Computed values

Crystal & Symmetry & Method & Result \\
\hline
trigonal AcHfNpO6 & P-31c, trigonal & r2SCAN+U & Np 5f orbital occupancy per atom 3.6; barycentre of the filled part of the Np 5f band referenced to the valence band edge E_v -1.66 eV; Hf 5d orbital occupancy per atom 1.7; barycentre of the filled part of the Hf 5d band referenced to the valence band edge E_v -3.95 eV; O 2p orbital occupancy per atom 4.7; barycentre of the filled part of the O 2p band referenced to the valence band edge E_v -3.11 eV \\
monoclinic Ca8GaPd2 & Cm, monoclinic & r2SCAN & Pd 4d orbital occupancy per atom 9.7; Pd 4d-band center vs. E_F (occupied states) -3.01 eV; Ga 4s orbital occupancy per atom 1.7; Ga 4s-band center vs. E_F (occupied states) -5.59 eV; Ga 4p orbital occupancy per atom 3.6; Ga 4p-band center vs. E_F (occupied states) -1.05 eV \\
monoclinic C3H7Br2NO2Pb & P2_1/c, monoclinic & r2SCAN+rVV10 & Br 4p orbital occupancy per atom 5.5; barycentre of the filled part of the Br 4p band referenced to the valence band edge E_v -1.68 eV \\
hexagonal MnNbSn4 & P6_222, hexagonal & r2SCAN & Nb 4d orbital occupancy per atom 4.6; Nb 4d-band center vs. E_F (occupied states) -2.15 eV; Mn 3d orbital occupancy per atom 5.6; Mn 3d-band center vs. E_F (occupied states) -2.91 eV; Sn 5s orbital occupancy per atom 1.5; Sn 5s-band center vs. E_F (occupied states) -7.21 eV \\
AgTiO(AsO4) & C2/c & r2SCAN & Ag 4d orbital occupancy per atom 9.9; barycentre of the filled part of the Ag 4d band referenced to the valence band edge E_v -1.13 eV; Ti 3d orbital occupancy per atom 1.9; barycentre of the filled part of the Ti 3d band referenced to the valence band edge E_v -4.24 eV; As 4s orbital occupancy per atom 0.5; barycentre of the filled part of the As 4s band referenced to the valence band edge E_v -9.83 eV \\
monoclinic F7Na3Nb & Cm, monoclinic & r2SCAN & Nb 4d orbital occupancy per atom 2.5; barycentre of the filled part of the Nb 4d band referenced to the valence band edge E_v -5.67 eV; F 2p orbital occupancy per atom 5.6; barycentre of the filled part of the F 2p band referenced to the valence band edge E_v -6.40 eV \\
RbY2AgS4 & Cmcm & r2SCAN+rVV10 & Rb 4p orbital occupancy per atom 6.0; barycentre of the filled part of the Rb 4p band referenced to the valence band edge E_v -10.23 eV; Ag 4d orbital occupancy per atom 9.7; barycentre of the filled part of the Ag 4d band referenced to the valence band edge E_v -3.81 eV; Y 4d orbital occupancy per atom 1.8; S 3p orbital occupancy per atom 4.9 \\
orthorhombic Cs2O8P2Ti & Pnma, orthorhombic & r2SCAN & Cs 5p orbital occupancy per atom 6.0; barycentre of the filled part of the Cs 5p band referenced to the valence band edge E_v -5.74 eV; Ti 3d orbital occupancy per atom 2.1; barycentre of the filled part of the Ti 3d band referenced to the valence band edge E_v -2.42 eV; P 3p orbital occupancy per atom 1.1; barycentre of the filled part of the P 3p band referenced to the valence band edge E_v -4.90 eV \\
tetragonal GaPd4Zn2Zr & P4/mmm, tetragonal & r2SCAN & Ga 4s orbital occupancy per atom 1.2; Ga 4s-band center vs. E_F (occupied states) -7.44 eV; Ga 4p orbital occupancy per atom 2.6; Ga 4p-band center vs. E_F (occupied states) -3.80 eV \\
C16H32N8O4PtS4 & P-1 & r2SCAN+rVV10 & N 2p orbital occupancy per atom 3.5; barycentre of the filled part of the N 2p band referenced to the valence band edge E_v -6.24 eV; H 1s orbital occupancy per atom 0.6; barycentre of the filled part of the H 1s band referenced to the valence band edge E_v -6.59 eV; Pt 5d orbital occupancy per atom 8.8; barycentre of the filled part of the Pt 5d band referenced to the valence band edge E_v -2.73 eV \\
triclinic C16H20CuN4O6 & P-1, triclinic & r2SCAN+rVV10 & N 2p orbital occupancy per atom 3.3; barycentre of the filled part of the N 2p band referenced to the valence band edge E_v -5.71 eV; H 1s orbital occupancy per atom 0.6; barycentre of the filled part of the H 1s band referenced to the valence band edge E_v -6.41 eV; Cu 3d orbital occupancy per atom 9.3; barycentre of the filled part of the Cu 3d band referenced to the valence band edge E_v -2.28 eV \\
monoclinic RbSnTe3Y & P2_1/m, monoclinic & r2SCAN+rVV10 & Te 5s orbital occupancy per atom 1.8; barycentre of the filled part of the Te 5s band referenced to the valence band edge E_v -10.69 eV; Te 5p orbital occupancy per atom 4.6; barycentre of the filled part of the Te 5p band referenced to the valence band edge E_v -2.09 eV \\
tetragonal CrRh2Sb & I4/mmm, tetragonal & r2SCAN & Sb 5p orbital occupancy per atom 3.3; Sb 5p-band center vs. E_F (occupied states) -5.24 eV \\
tetragonal Ta2WZn & P4/mmm, tetragonal & r2SCAN & Ta 5d orbital occupancy per atom 4.2; Ta 5d-band center vs. E_F (occupied states) -2.39 eV; W 5d orbital occupancy per atom 5.1; W 5d-band center vs. E_F (occupied states) -2.39 eV; Zn 3d orbital occupancy per atom 9.9; Zn 3d-band center vs. E_F (occupied states) -7.41 eV \\
tetragonal In2PdPr & I4mm, tetragonal & r2SCAN & Pr 5d orbital occupancy per atom 2.2; Pr 5d-band center vs. E_F (occupied states) -2.12 eV; Pd 4d orbital occupancy per atom 9.3; Pd 4d-band center vs. E_F (occupied states) -3.08 eV; In 5s orbital occupancy per atom 1.1; In 5s-band center vs. E_F (occupied states) -5.64 eV \\
orthorhombic O4PaRbV & Imma, orthorhombic & r2SCAN+U & V 3d orbital occupancy per atom 3.4; barycentre of the filled part of the V 3d band referenced to the valence band edge E_v -0.98 eV; O 2p orbital occupancy per atom 4.8; barycentre of the filled part of the O 2p band referenced to the valence band edge E_v -4.01 eV \\